Calculated properties

* Ba3Sc2O7 (I4/mmm): PBEsol reflectance at 589 nm 1.964 %, index of refraction at 589 nm 1.234, k at 589 nm 0.210, index of refraction at 193 nm 2.334, k at 193 nm 1.147
* TiRuCo2Si5 (P3m1): r2SCAN reflectance at 589 nm 51.15 %, index of refraction at 589 nm 3.880, k at 589 nm 2.821, index of refraction at 193 nm 2.513, k at 193 nm 2.417
* In3GaAs3Bi (P4/mmm): r2SCAN reflectance at 589 nm 65.82 %, index of refraction at 589 nm 4.126, index of refraction at 193 nm 1.118, k at 193 nm 1.798
* K3CrO4 (I-42m): PBEsol reflectance at 589 nm 9.861 %, index of refraction at 589 nm 1.915, k at 589 nm 0.006, index of refraction at 193 nm 1.939, k at 193 nm 1.162